Computed values

Compound, Space group, System, Functional, Remark, Ionization potential [eV]
CsKZn2As2, "P-3m1, No. 164", "(11-20) surface plane, film thickness 10.5 Å", TASK, -, 3.4
Na3BrI2, "I4/mmm, No. 139", "(110) surface plane, film thickness 15.7 Å", r2SCAN-L, -, 6.1
In2SSe2, C2/m, "sheet, 1 layer", rVV10, -, 6.2
Sc2BiSbTe6, Pm, "sheet, 2 layers", HSEsol, doubtful, 3.7